First-principles data

Al solute at the fcc Rh Σ5 (001) twist grain boundary, Γ = 1/0.72 atoms/nm²
functional: PBEsol
remark: the same calculation in r2SCAN missed its lab check
segregation energy from a substitutional site in bulk Rh (negative if bound) (most stable site): -0.20 eV